DFT results

At the r²SCAN+rVV10 with HSE06 band edges level, potassium tetrachloropalladate(II) (201) [P4/mmm] deposited on AlInAs2(100) [P-4m2] [zincblende (110)] shows a valence-band offset (K2PdCl4 minus AlInAs2) of -2.61 eV and a conduction-band offset (K2PdCl4 minus AlInAs2) of -0.96 eV.

At the r²SCAN+rVV10 with HSE06 band edges level, cadmium sulfide (100) [F-43m] deposited on indium arsenide (100) [F-43m], lattice match 4 shows a valence-band offset (CdS minus InAs) of -1.00 eV.

At the r²SCAN+rVV10 with HSE06 band edges level, strontium titanate (110) [Pm-3m] deposited on magnesium metavanadate (001) [C2/m] shows a valence-band offset (SrTiO3 minus MgV2O6) of 0.38 eV and a conduction-band offset (SrTiO3 minus MgV2O6) of -0.26 eV.

At the r²SCAN+rVV10 with HSE06 band edges level, SrZn2P2(0001) [P-3m1] deposited on yttrium orthosilicate (10-1) [C2/c] shows a valence-band offset (SrZn2P2 minus Y2SiO5) of 3.60 eV and a conduction-band offset (SrZn2P2 minus Y2SiO5) of -1.51 eV.

According to r²SCAN+rVV10 with HSE06 band edges, SrCaSn(101) [Pnma] deposited on Ta3I7(110) [Cmce] has a valence-band offset (SrCaSn minus Ta3I7) of 0.49 eV and a conduction-band offset (SrCaSn minus Ta3I7) of -0.14 eV.

At the r²SCAN+rVV10 with HSE06 band edges level, ruthenium disulfide (100) [Pa-3] deposited on tin monoxide (001) [P4/nmm] shows a valence-band offset (RuS2 minus SnO) of -0.50 eV and a conduction-band offset (RuS2 minus SnO) of 1.01 eV.

At the r²SCAN+rVV10 with HSE06 band edges level, hafnium oxide (010) [Pbca] deposited on aluminum phosphide (110) [F-43m] shows a valence-band offset (HfO2 minus AlP) of -3.34 eV and a conduction-band offset (HfO2 minus AlP) of 0.40 eV.

According to r²SCAN+rVV10 with HSE06 band edges, germanium telluride (11-20) [R3m] deposited on tantalum(V) nitride (001) [Cmcm] has a valence-band offset (GeTe minus Ta3N5) of 2.18 eV and a conduction-band offset (GeTe minus Ta3N5) of 0.65 eV.

At the r²SCAN+rVV10 with HSE06 band edges level, BaZrN2(001) [P4/nmm] deposited on TaRuSb(110) [F-43m] shows a valence-band offset (BaZrN2 minus TaRuSb) of -1.82 eV and a conduction-band offset (BaZrN2 minus TaRuSb) of -1.08 eV.

At the r²SCAN+rVV10 with HSE06 band edges level, sodium chloride (100) [Fm-3m] deposited on InGaAs2(001) [P-4m2] [zincblende (100)] shows a valence-band offset (NaCl minus InGaAs2) of -3.38 eV and a conduction-band offset (NaCl minus InGaAs2) of 2.74 eV.

At the r²SCAN+rVV10 with HSE06 band edges level, magnesium telluride (10-10) [P63mc] deposited on magnesium fluoride (100) [P42/mnm] shows a valence-band offset (MgTe minus MgF2) of 5.50 eV and a conduction-band offset (MgTe minus MgF2) of -1.02 eV.

According to r²SCAN+rVV10 with HSE06 band edges, copper indium diselenide (110) [I-42d] deposited on lanthanum yttrium oxide (100) [Pnma] has a valence-band offset (CuInSe2 minus LaYO3) of 2.13 eV and a conduction-band offset (CuInSe2 minus LaYO3) of -3.49 eV.

At the r²SCAN+rVV10 with HSE06 band edges level, potassium aurate (001) [Pmmm] deposited on Ba3As2O8(01-15) [R-3m] shows a valence-band offset (KAuO2 minus Ba3As2O8) of 4.78 eV and a conduction-band offset (KAuO2 minus Ba3As2O8) of 1.41 eV.

At the r²SCAN+rVV10 with HSE06 band edges level, beryllium sulfide (111)B [F-43m] deposited on tungsten diselenide (0001) [P63/mmc] shows a valence-band offset (BeS minus WSe2) of -0.25 eV and a conduction-band offset (BeS minus WSe2) of 2.41 eV.

At the r²SCAN+rVV10 with HSE06 band edges level, indium vanadate (010) [Cmcm] deposited on MgAl2Se4(0001) [R-3m] shows a valence-band offset (InVO4 minus MgAl2Se4) of -3.78 eV and a conduction-band offset (InVO4 minus MgAl2Se4) of -1.09 eV.

According to r²SCAN+rVV10 with HSE06 band edges, ditellurium pentoxide (001) [P21] deposited on molybdenum disulfide (0001) [P63/mmc] has a valence-band offset (Te2O5 minus MoS2) of -2.72 eV and a conduction-band offset (Te2O5 minus MoS2) of -0.83 eV.

At the r²SCAN+rVV10 with HSE06 band edges level, zirconia(100) [Pca21] deposited on strontium selenide (100) [Fm-3m] shows a valence-band offset (ZrO2 minus SrSe) of -2.66 eV and a conduction-band offset (ZrO2 minus SrSe) of -0.10 eV.

According to r²SCAN+rVV10 with HSE06 band edges, germanium dioxide (100) [P42/mnm] deposited on magnesium pyrovanadate (001) [P-1] has a valence-band offset (GeO2 minus Mg2V2O7) of 0.06 eV and a conduction-band offset (GeO2 minus Mg2V2O7) of -0.41 eV.

According to r²SCAN+rVV10 with HSE06 band edges, sodium telluride (111) [Fm-3m] deposited on calcium fluoride (111) [Fm-3m] has a valence-band offset (Na2Te minus CaF2) of 5.35 eV and a conduction-band offset (Na2Te minus CaF2) of -1.43 eV.

According to r²SCAN+rVV10 with HSE06 band edges, lanthanum yttrium oxide (100) [Pnma] deposited on rhodium(III) sulfide (001) [Pbcn] has a valence-band offset (LaYO3 minus Rh2S3) of -2.33 eV and a conduction-band offset (LaYO3 minus Rh2S3) of 2.88 eV.

According to r²SCAN+rVV10 with dielectric-dependent hybrid r²SCAN band edges, P-4m2 CdZnTe2(100) [zincblende (110)] on P-4m2 HgCdTe2(100) [zincblende (110)], fit 3 (remark: not checked against measurements) has a valence-band offset (CdZnTe2 minus HgCdTe2) of -0.22 eV and a conduction-band offset (CdZnTe2 minus HgCdTe2) of 1.09 eV.

Experiment gives the interface of Si with Si0.75Ge0.25 a valence band offset of 180 meV (Si0.75Ge0.25's edge is the higher, film, strained, on unstrained Si (y = 0), error 60 meV, in situ x-ray photoemission) and a conduction band offset of 0 eV (in size, film, strained, on unstrained Si (y = 0), error 60 meV, in situ x-ray photoemission). According to r²SCAN+rVV10 with HSE06 band edges, silicon(110) [Fd-3m] deposited on Si3Ge(112) [P-4m2] [diamond structure (110)] (remark: not checked against measurements) has a valence-band offset (Si minus Si3Ge) of -0.28 eV and a conduction-band offset (Si minus Si3Ge) of 0.01 eV.

At the r²SCAN+rVV10 with HSE06 band edges level, magnesium fluoride (110) [P42/mnm] deposited on ruthenium ditelluride (110) [Pa-3] shows a valence-band offset (MgF2 minus RuTe2) of -5.85 eV and a conduction-band offset (MgF2 minus RuTe2) of 3.08 eV.

According to r²SCAN+rVV10 with HSE06 band edges, distrontium silicide (001) [Pnma] deposited on potassium phosphide (0001) [P63/mmc] has a valence-band offset (Sr2Si minus K3P) of 0.69 eV and a conduction-band offset (Sr2Si minus K3P) of 0.61 eV.

At the r²SCAN+rVV10 with HSE06 band edges level, Bi2GeTe4(0001) [R-3m] deposited on arsenic trisulfide (010) [P21/c] shows a valence-band offset (Bi2GeTe4 minus As2S3) of 1.01 eV.

At the HSE06 level, cadmium sulfide (111)A [F-43m] deposited on gallium arsenide (111)B [F-43m], lattice match 3 (remark: not checked against measurements) shows a valence-band offset (CdS minus GaAs) of -1.84 eV and a conduction-band offset (CdS minus GaAs) of -1.07 eV.

According to r²SCAN+rVV10 with HSE06 band edges, R-3m AgInO2(01-12) on Fm-3m RbCl(100) has a valence-band offset (AgInO2 minus RbCl) of 1.85 eV and a conduction-band offset (AgInO2 minus RbCl) of -2.82 eV.

At the r²SCAN+rVV10 with HSE06 band edges level, BaMg2Sb2(10-11) [P-3m1] deposited on titanium dioxide (100) [P42/mnm] shows a valence-band offset (BaMg2Sb2 minus TiO2) of 3.25 eV and a conduction-band offset (BaMg2Sb2 minus TiO2) of 1.04 eV.

At the r²SCAN+rVV10 with HSE06 band edges level, I4/mmm Ca4P2O(001) on P4/nmm NdSF(001) (remark: 4f levels left out) shows a valence-band offset (Ca4P2O minus NdSF) of 1.95 eV and a conduction-band offset (Ca4P2O minus NdSF) of 1.93 eV.

According to r²SCAN+rVV10 with HSE06 band edges, I4/mmm BaO2(110) on Cm ScAl3N4(010) [wurtzite (11-20)] has a valence-band offset (BaO2 minus ScAl3N4) of -0.78 eV and a conduction-band offset (BaO2 minus ScAl3N4) of -1.96 eV.

At the HSE06 level, indium arsenide (100) [F-43m] deposited on cadmium selenide (100) [F-43m], lattice match 3 shows a valence-band offset (InAs minus CdSe) of 0.58 eV.

According to r²SCAN+rVV10 with HSE06 band edges, Pna21 BeSiN2(010) on Pnma PbBr2(100) has a valence-band offset (BeSiN2 minus PbBr2) of -0.20 eV.